{"compound": "a single Mg adatom on Mg(0001)", "method": "r²SCAN+rVV10", "remark": "this method missed its lab check on barriers", "adatom migration barrier for hopping in the most favorable direction [eV]": 0.021}
{"compound": "gas-phase dissociation SiH2(NEt2)2 → SiH2(NEt2) + NEt2", "method": "r²SCAN-D4//ωB97X-D3(BJ)", "remark": "not checked against measurements", "BDE(0 K) [eV]": 3.55}
{"compound": "non-crystalline In–Ga–Zn oxide with [In]:[Ga]:[Zn] = 2:3:1", "system": "O atom (neighbours Zn at 1.93 Å (which has 4 O), In at 2.09 Å (5 O), In at 2.23 Å (6 O); H at 2.02 Å; 2.02 Å from the defect) with the most spin in its sphere at interstitial H (charge 0; as H on metal; nearest metals Zn at 1.8 Å, Ga at 2.2 Å, In at 2.5 Å, Ga at 3.2 Å and Ga at 3.4 Å)", "method": "HSE06 on r²SCAN geometries", "remark": "a learned potential made the glass; the structure isn't a minimum in HSE06; this form is never the stable one in HSE06", "isotropic hyperfine interaction constant of the ¹⁷O nucleus [MHz]": -71.0, "principal ¹⁷O HFCC (smallest in magnitude) [MHz]": -13.0, "principal ¹⁷O HFCC (middle in magnitude) [MHz]": -16.0, "¹⁷O hyperfine coupling Azz (largest-magnitude principal value) [MHz]": -183}
{"compound": "clean α-Al₂O₃(1-102) surface", "system": "surface O atom (bonded to 4 Al; 0.9 Å below the surface's top heavy atom; one of 10 alike)", "method": "r²SCAN+rVV10", "d_min(O–Al) [Å]": 1.87, "max. O-Al bond distance [Å]": 1.99}
{"compound": "wurtzite ZnO doped with 25% Cd on the cation sites", "system": "(0001) monodomain film, in-plane biaxial strain -1%, a single quasi-random Zn₃₆Cd₁₂O₄₈ configuration", "method": "r2SCAN", "remark": "not checked against measurements", "elastic modulus C11 [GPa]": 186, "elastic modulus C12 [GPa]": 123, "elastic modulus C13 [GPa]": 112, "elastic modulus C33 [GPa]": 202, "elastic modulus C44 [GPa]": 29}
{"compound": "heavily gallium-doped InAs (F-43m, 1.1×10²¹ dopant atoms/cm³ on 6.25% of the indium sites)", "system": "neutral dopants in a periodic supercell, lattice constants fixed at the undoped r2SCAN+rVV10 values, without SOC", "method": "TASK on r²SCAN geometries", "remark": "not checked against measurements", "Ω_cell × rms electron–dopant matrix element Mkk′ for k and k′ 1.03 Å⁻¹ apart at 1.19 eV from the band edge [eV Å³]": 25}
{"compound": "elementary step CH₃CH₂C(O)CCHC* + * → CH₃CHC(O)CCHC* + H* on Mo(110)", "method": "RPBE//rev-vdW-DF2", "transition-state energy relative to the adsorbed reactant [eV]": 0.81}
{"compound": "Ru(0001) (clean surface)", "system": "O atom (bonded to C and Hf) of intact adsorbed Hf(OMe)4, coverage 0.99 × 10¹⁴ cm⁻²", "method": "r²SCAN ΔSCF on r²SCAN+rVV10 geometries", "remark": "not checked against measurements", "initial-state part of the O 1s shift (relative to O bonded to C and Hf in gaseous Hf(OMe)4, after adding the adsorbate-free surface's work function) [eV]": 1.32}
{"compound": "initially clean monoclinic ZrO₂(-111) with 5.3 HCl per nm² adsorbed", "system": "periodic surface cell, 1.33 nm² in area", "method": "r²SCAN+rVV10", "remark": "a rebuilt layer, which a real surface needn't reach; from a provisional projection", "mean ICOHP in the starting surface of the oxygen–zirconium back bonds that remain intact, surface O subsequently bonded to 1 added H [eV]": -4.59, "post-modification mean ICOHP of surviving back bonds to Zr at surface O bonded to 1 added H [eV]": -3.27}
{"compound": "Ta", "space_group": "Im-3m", "system": "step running along the [001] direction on the (110) facet, unreconstructed, monatomic height", "method": "RPBE on rescaled PBEsol geometries", "remark": "not checked against measurements; not resolved from the numerical error", "A in the step energy per length β(w) = β0 + A/w² (w = terrace width) [meV Å]": 252}
{"compound": "substitutional Cl on Al sites at the RuAl(110)/TiN(111) interface (N-terminated TiN)", "system": "areal solute density 1/1.64 nm⁻², commensurate 13:21 surface cells, θ = 11.3°, ε(TiN) = 1.7%, -1.2%", "method": "RPBE", "remark": "the same calculation in r2SCAN missed its lab check; an idealized interface, with no sites tried inside the TiN", "Δ(2γ_int) per solute atom in the Rice-Wang model, solute on the RuAl fracture surface (negative = embrittling) [eV]": -2.41}
{"compound": "a-HfO₂ with a surface OH coverage of 6.7 per nm²", "system": "reaction O-H* + HfCp(NMe2)3 → O-Hf(C5H5)(NMe2)2* + HNMe2 (HfCp(NMe2)3 = (cyclopentadienyl)tris(dimethylamido)hafnium) at a full inhibitor layer of trimethoxy(propyl)silane (bound by Si(nPr)(OMe)3 + H* → SiC5H13O2* + CH4O; 2.5 per nm²), 1.19 nm² of surface per supercell", "method": "optB88-vdW//r²SCAN+rVV10", "remark": "not checked against measurements; from a constrained structure, not a true saddle; one patch of a glass that a learned potential made", "transition-state energy relative to the separated reactants [eV]": 3.26, "activation barrier relative to the adsorbed state [eV]": 4.18, "inhibitor-induced shift in transition-state energy (inhibited minus uninhibited surface, each at its best site) [eV]": 4.99}